Q: What does DFT (PBEsol) give for a thin film exposing the (10-10) face of CdO (about 13 Å thick, with S for the outermost O)?
A: The workfunction is 5.51 eV.

Task: estimate the HSE06 hybrid DFT result for Si_Ge^0 in HfGe2SiO8 (C2/m) (24-atom cell, from the pure elements).
Answer: defect formation enthalpy ΔHf -2.64 eV

Task: estimate the r2SCAN meta-GGA result for Zr_Sc in YScAl4 (F-43m) (1 in 8).
Answer: cell length a 7.709 Å, mean dopant–neighbour distance over the 16 closest atoms 3.221 Å and relative change in volume per atom -0.219 %

Task: estimate the DFT (PBEsol) result for Pt2NiAg (P4/mmm).
Answer: bulk modulus B 215 GPa

Q: What does SOGGA give for Co_Fe^0 in FeCo2 (P4/mmm) (24-atom cell, Fe-rich) (remark: doubtful: it includes the strain energy of another functional's geometry)?
A: The defect formation enthalpy ΔHf is 0.30 eV.

Q: What does HSE06 hybrid DFT give for BeZn3TeS3 (R3m)?
A: The cell volume per atom is 20.4 Å3/atom.

Q: What does HSE06 hybrid DFT give for AgRh3Pt5 (Fmm2)?
A: The average DOS within approximately ±0.4 eV of the Fermi level is 1.053 states/eV per atom.

Q: What does r2SCAN+SOC give for In substituting for Au in YNiAu (P21/c) (1 in 8)?
A: The average DOS within approximately ±0.4 eV of the Fermi level is 0.652 states/eV per atom.

Q: What does HSE06 hybrid DFT give for a (001) film of YSc2Te4 (about 13 Å thick (on the ordered crystal's own axes), with S for the outermost Te)?
A: The calculated band gap is 0.00 eV.

Task: estimate the PBEsol+D3(BJ) result for Sn_Ga (site 1 of 2) in SrGa4O7 (C2/c) (1 in 8) (remark: doubtful: it includes the strain energy of another functional's geometry).
Answer: energy of substitution 2.24 eV

Task: estimate the SevenNet-l3i5 (machine-learned potential) result for the AuAg(001) surface (Pmma) (10.0 Å film).
Answer: specific surface energy 0.64 J/m^2

Task: estimate the MACE-MPA-0 (machine-learned potential) result for Pd_Ag in Au5Ag (Cmmm) (1 in 6).
Answer: energy of substitution -0.16 eV